First-principles data

tetragonal sodium bismuth disulfide (NaBiS$_{2}$) in I4$_{1}$/amd was studied in N12 (remark: without LO-TO splitting), where its highest phonon wavenumber at q = 0 (without LO–TO splitting) equals 229 1/cm.
tetragonal Na$_{2}$CdI$_{4}$ (sodium cadmium iodide) in I$\bar{4}$2m was studied in r2SCAN (remark: without LO-TO splitting), where its highest phonon wavenumber at q = 0 (without LO–TO splitting) equals 155 1/cm.
tetragonal Ta$_{2}$Pb intermetallic in I4/mmm (-3.6% biaxial strain in the (110) plane) was studied in MACE-MPA-0 (machine-learned potential) (remark: without LO-TO splitting), where its highest phonon wavenumber at q = 0 (without LO–TO splitting) equals 180 1/cm.
cubic AuCdCuZn intermetallic in F$\bar{4}$3m was studied in PBEsol (remark: without LO-TO splitting), where its highest phonon wavenumber at q = 0 (without LO–TO splitting) equals 167 1/cm.
GaAl4AsSb4 in R3m (-1.5% biaxial strain in the (0001) plane) was studied in PBEsol (remark: without LO-TO splitting), where its highest phonon wavenumber at q = 0 (without LO–TO splitting) equals 355 1/cm.
hexagonal boron(III) bromide (BBr$_{3}$) in P6$_{3}$/m (at 3 GPa) was studied in vdW-DF-cx (remark: without LO-TO splitting), where its highest phonon wavenumber at q = 0 (without LO–TO splitting) equals 799 1/cm.
Within SevenNet-l3i5 (machine-learned potential), tetragonal Fe$_{2}$Pd$_{3}$Cu intermetallic in P4/mmm (on the lattice of Fe2Pd3Au) (remark: without LO-TO splitting) is found to have a highest phonon wavenumber at q = 0 (without LO–TO splitting) of 346 1/cm.
Within PBEsol, cubic La$_{4}$O (lanthanum oxide) in Pm$\bar{3}$m (-1.6% biaxial strain in the (110) plane) (remark: without LO-TO splitting) is found to have a highest phonon wavenumber at q = 0 (without LO–TO splitting) of 313 1/cm.
cubic Cr$_{2}$MoFe intermetallic in Fm$\bar{3}$m was studied in PBEsol (remark: not the ground state; without LO-TO splitting), where its highest phonon wavenumber at q = 0 (without LO–TO splitting) equals 247 1/cm.
tetragonal BeZn$_{3}$Te$_{4}$ (beryllium zinc telluride) in I$\bar{4}$2m (+2% biaxial strain in the (001) plane) was studied in PBEsol (remark: without LO-TO splitting), where its highest phonon wavenumber at q = 0 (without LO–TO splitting) equals 428 1/cm.
hexagonal NbZr$_{2}$ intermetallic in P6/mmm (on the lattice of HfZr2) was studied in PBEsol (remark: without LO-TO splitting), where its highest phonon wavenumber at q = 0 (without LO–TO splitting) equals 154 1/cm.
orthorhombic TaAsSe in Pbcm was studied in SevenNet-0 (machine-learned potential) (remark: without LO-TO splitting), where its highest phonon wavenumber at q = 0 (without LO–TO splitting) equals 232 1/cm.